Simulation summary

Crystal; Symmetry; Case; Functional; Density of states within about 0.2 eV of the Fermi level [states/eV per atom]; Drude plasma energy (mean over directions) [eV]; Drude plasma energy (in the basal plane) [eV]; Drude plasma energy (along c) [eV]; Resistivity times mean free path, ρλ (mean over directions) [10⁻¹⁶ Ω m²]; Resistivity times mean free path, ρλ (in the basal plane) [10⁻¹⁶ Ω m²]
Cu2Si; No. 129; at the lattice parameters of Ni2Si; PBEsol; 0.274; 8.941; 9.710; 7.159; 6.822; 5.831